1. Ru4FeIr4 (I4/mmm), (101) surface, 3.4 Å film: r²SCAN magnetic moment per atom 0.9 μB/atom
2. intermetallic SrPd2Ga(10-10) slab (P63/mmc), 3.8 Å thick layer: r2SCAN+SOC WF 2.9 eV